Calculated properties

rev-vdW-DF2 run on NH₂/H-terminated AlN(101̄0) (one NH₂ on each surface Al, one H on each surface N), band of the rock of CH3 bonded to N (mixed with the rock of CH3 bonded to C; the lower in wavenumber of 2 such; 4 modes per cell) at the reacting site after the step N-H* + Hf(NEtMe)4 → N-Hf(NEtMe)3* + HNEtMe, 0.9 nm² cell (remark: the product may have lower forms) finished: intensity-weighted average harmonic wavenumber = 1086 cm⁻¹